First-principles data

## NbRuSi (space group P-6m2), +2% biaxial strain in the (10-10) plane
DFT (PBEsol) results
density of states within about 0.2 eV of the Fermi level: 0.548 states/eV per atom
mean Fermi velocity: 5.126 10⁵ m/s
energy relative to the unstrained cell: 13.54 meV/atom
mean in-plane stress, positive in tension: 7.188 GPa

## Ba2CrTeO6 (space group Fm-3m)
PBEsol+SOC results
density of states within about 0.2 eV of the Fermi level: 0.191 states/eV per atom
largest spin moment on one atom: 3.003 μB
largest orbital moment on one atom, in size: 0.044 μB

## Pb3Zn2SeTe4 (space group R3m)
HSE06 hybrid DFT results
density of states within about 0.2 eV of the Fermi level: 0.042 states/eV per atom

## Sc3NiGa2Al3 (space group P-62m)
AM05 results
density of states within about 0.2 eV of the Fermi level: 0.309 states/eV per atom

## Nb2Fe (space group I4/mcm)
WC results
density of states within about 0.2 eV of the Fermi level: 1.078 states/eV per atom

## orthorhombic NbWAl (space group No. 74)
DFT (PBEsol) results
density of states within about 0.2 eV of the Fermi level: 0.645 states/eV per atom
shear modulus (Hill average): 87.99 GPa
Young's modulus (Hill average): 230.7 GPa
Poisson's ratio (Hill average): 0.311
longitudinal speed of sound in a polycrystal: 5.573 km/s
transverse speed of sound in a polycrystal: 2.919 km/s

## K2NiF4-type Sr₂VO₄, ε_biax = +3% in the (001) plane, all other strains zero
r2SCAN meta-GGA results
density of states within about 0.2 eV of the Fermi level: 0.425 states/eV per atom
spin polarisation near the Fermi level: 99.91 %
largest spin moment on one atom: 0.889 μB
energy relative to the unstrained cell: 22.95 meV/atom
mean in-plane stress, positive in tension: 7.896 GPa

## Cr3Si-type Nb₃Si
mBEEF results
density of states within about 0.2 eV of the Fermi level: 1.260 states/eV per atom

## rhombohedral ordered Si₀.₅Ge₀.₁₂₅Sn₀.₃₇₅ (space group No. 160), biaxially strained by -2% in the (0001) plane
r²SCAN+SOC results
density of states within about 0.2 eV of the Fermi level: 0.187 states/eV per atom

## tetragonal BaSrPt (space group No. 107)
HSE06 hybrid DFT results
density of states within about 0.2 eV of the Fermi level: 0.451 states/eV per atom
shear modulus (Hill average): 10.77 GPa
Young's modulus (Hill average): 28.04 GPa
elastic constant C11: 62.20 GPa
elastic constant C12: 8.32 GPa
elastic constant C13: 9.83 GPa

## orthorhombic Ti₂VMoSi₄ (space group No. 25)
r2SCAN meta-GGA results
density of states within about 0.2 eV of the Fermi level: 0.536 states/eV per atom

## orthorhombic NbCuNi₆ (space group No. 65), at a pressure of 8 GPa
DFT (PBEsol) results
density of states within about 0.2 eV of the Fermi level: 1.027 states/eV per atom

## cubic HfCo₃ (space group No. 221), same cell size and shape as HfIr₃
r2SCAN meta-GGA results
density of states within about 0.2 eV of the Fermi level: 0.762 states/eV per atom
mean Fermi velocity: 2.240 10⁵ m/s
spin polarisation near the Fermi level: -28.60 %
largest spin moment on one atom: 1.306 μB

## MnP-type palladium monosilicide, ε_biax = -3% in the (001) plane, all other strains zero
TM results
density of states within about 0.2 eV of the Fermi level: 0.289 states/eV per atom
energy relative to the unstrained cell: 33.79 meV/atom
mean in-plane stress, positive in tension: -13.36 GPa

## orthorhombic TaW₃Ru₂ (space group No. 35)
HISS results
density of states within about 0.2 eV of the Fermi level: 0.590 states/eV per atom

## orthorhombic CaPtPb₂O₆ (space group No. 65), uniaxial [100] strain of +4.5%, laterally clamped
DFT (PBEsol) results
remark: doubtful: the average over energy may be far from the value at the Fermi level itself, and can even change the other way
density of states within about 0.2 eV of the Fermi level: 0.346 states/eV per atom

## tetragonal CaRhSiN (space group No. 129)
HSE06 hybrid DFT results
density of states within about 0.2 eV of the Fermi level: 0.122 states/eV per atom

## hexagonal SrPt₃In₂ (space group No. 191), same cell size and shape as SrPt₃Al₂
mBEEF results
remark: doubtful
density of states within about 0.2 eV of the Fermi level: 0.270 states/eV per atom

## MgSnNi2 (space group Fm-3m)
DFT (PBEsol) results
density of states within about 0.2 eV of the Fermi level: 0.498 states/eV per atom
mean Fermi velocity: 6.482 10⁵ m/s
Drude plasma energy (mean over directions): 6.488 eV
resistivity times mean free path, ρλ (mean over directions): 8.122 10⁻¹⁶ Ω m²

## cubic Pd₂AgZn (space group No. 225), at a pressure of 16 GPa
DFT (PBEsol) results
density of states within about 0.2 eV of the Fermi level: 0.171 states/eV per atom
mean Fermi velocity: 10.23 10⁵ m/s

## tetragonal Hf₂Au₃Zn (space group No. 99)
r2SCAN meta-GGA results
density of states within about 0.2 eV of the Fermi level: 0.699 states/eV per atom
Drude plasma energy (mean over directions): 3.817 eV
Drude plasma energy (in the basal plane): 4.019 eV
Drude plasma energy (along c): 3.379 eV
resistivity times mean free path, ρλ (mean over directions): 13.66 10⁻¹⁶ Ω m²
resistivity times mean free path, ρλ (in the basal plane): 12.19 10⁻¹⁶ Ω m²

## tetragonal lutetium nickel borocarbide (LuNi₂B₂C) (space group No. 139), +1% axial strain in the [001] direction
SCAN+rVV10 results
density of states within about 0.2 eV of the Fermi level: 0.488 states/eV per atom
energy relative to the unstrained cell: 0.976 meV/atom
uniaxial stress, positive in tension: 3.219 GPa

## MgNi2Al (space group P4/mmm), +0.75% uniaxial strain along [110]
AM05 results
density of states within about 0.2 eV of the Fermi level: 0.534 states/eV per atom
mean Fermi velocity: 4.960 10⁵ m/s
energy relative to the unstrained cell: 0.171 meV/atom
uniaxial stress, positive in tension: 1.096 GPa

## rhombohedral barium digermanide (BaGe₂) (space group No. 166), same cell size and shape as SrGe₂
DFT (PBEsol) results
density of states within about 0.2 eV of the Fermi level: 0.253 states/eV per atom
mean Fermi velocity: 3.935 10⁵ m/s
Drude plasma energy (along c): 2.186 eV
resistivity times mean free path, ρλ (along c): 50.53 10⁻¹⁶ Ω m²

## hexagonal LuCuAl (space group No. 194)
r²SCAN+SOC results
density of states within about 0.2 eV of the Fermi level: 0.494 states/eV per atom

## rhombohedral Ni₄Ag (space group No. 166)
HSE06 hybrid DFT results
density of states within about 0.2 eV of the Fermi level: 0.285 states/eV per atom
spin polarisation near the Fermi level: -20.89 %
largest spin moment on one atom: 1.088 μB

## rhombohedral Zr₂Mo₃Ir (space group No. 166), shear strain of +3% between the [11-20] and [1-100] directions
DFT (PBEsol) results
density of states within about 0.2 eV of the Fermi level: 0.764 states/eV per atom
energy relative to the unstrained cell: 3.400 meV/atom
shear stress: 2.050 GPa

## tetragonal CdSb₂ (space group No. 98)
optB86b-vdW results
density of states within about 0.2 eV of the Fermi level: 0.145 states/eV per atom

## monoclinic PtAu₃ (space group No. 12), ε_biax = +2.4% in the (001) plane, all other strains zero
optB88-vdW results
remark: doubtful: the average over energy may be far from the value at the Fermi level itself, and can even change the other way
density of states within about 0.2 eV of the Fermi level: 0.398 states/eV per atom

## cubic ScPtPdIn (space group No. 216), ε_biax = -3.6% in the (111) plane, all other strains zero
WC results
density of states within about 0.2 eV of the Fermi level: 0.456 states/eV per atom
mean Fermi velocity: 6.652 10⁵ m/s

## orthorhombic Zr₂Co₂Ag (space group No. 71)
optB88-vdW+SOC results
density of states within about 0.2 eV of the Fermi level: 0.864 states/eV per atom
largest spin moment on one atom: 0.378 μB
largest orbital moment on one atom, in size: 0.032 μB

## IrCd2 (space group Fm-3m)
DFT-LDA results
density of states within about 0.2 eV of the Fermi level: 0.393 states/eV per atom
mean Fermi velocity: 6.452 10⁵ m/s
shear modulus (Hill average): 24.67 GPa
Young's modulus (Hill average): 69.49 GPa
elastic constant C11: 160.1 GPa
elastic constant C12: 110.2 GPa